Computed values

cubic Mn₁₃Si₃ (Pm3̄m)
functional: r2SCAN
remark: doubtful
density of states within about 0.4 eV of the Fermi level: 0.653 states/eV per atom
spin polarisation near the Fermi level: 72.81 %
largest spin moment on one atom: 3.021 μB